## monoclinic Pd₁₃Ga₅ (C2/m)
PBE results
modulus of elasticity in shear: 48.8 GPa
Young's modulus: 132 GPa

## MnCrIr2O5F3 (P21/c)
r2SCAN+U results
modulus of elasticity in shear: 71 GPa
Young's modulus: 187 GPa

## orthorhombic ordered W₀.₅Mo₀.₅O₃ (Pmc2₁)
r2SCAN+rVV10 results
modulus of elasticity in shear: 55 GPa
Young's modulus: 130 GPa

## monoclinic Sr₂TaO₃(BO₃) (P2₁)
r²SCAN results
modulus of elasticity in shear: 53 GPa
Young's modulus: 136 GPa

## MoP (P-6m2)
r²SCAN results
modulus of elasticity in shear: 146 GPa
Young's modulus: 362 GPa

## orthorhombic VCr₂C₂ (Cmcm)
PBE results
modulus of elasticity in shear: 94 GPa
Young's modulus: 254 GPa

## orthorhombic RuSb₂Te (Immm)
r²SCAN results
modulus of elasticity in shear: 62 GPa
Young's modulus: 153 GPa

## cubic Ni₃AlO₃N (Pm3̄m)
r²SCAN results
modulus of elasticity in shear: 110 GPa
Young's modulus: 284 GPa

## triclinic Al₃CrO₆ (P1̄)
r2SCAN+U results
modulus of elasticity in shear: 150.4 GPa
Young's modulus: 376 GPa

## ilmenite iron titanium trioxide (R3̄)
r²SCAN results
modulus of elasticity in shear: 71 GPa
Young's modulus: 190 GPa

## GdMgAu2 (P63/mmc)
PBE results
modulus of elasticity in shear: 29.8 GPa
Young's modulus: 79 GPa

## Nb4GeAs3 (C2)
r²SCAN results
modulus of elasticity in shear: 91 GPa
Young's modulus: 230 GPa

## hexagonal Rh₂GaBi (P6₃/mmc)
r²SCAN results
modulus of elasticity in shear: 52 GPa
Young's modulus: 141 GPa

## melanothallite (Cu₂OCl₂)
r2SCAN+rVV10 results
modulus of elasticity in shear: 16 GPa
Young's modulus: 42 GPa

## ScCo3C (Pm-3m)
r²SCAN results
modulus of elasticity in shear: 92 GPa
Young's modulus: 234 GPa

## tetragonal ErV₂Ga₄ (I4/mmm)
PBE results
modulus of elasticity in shear: 74 GPa
Young's modulus: 184 GPa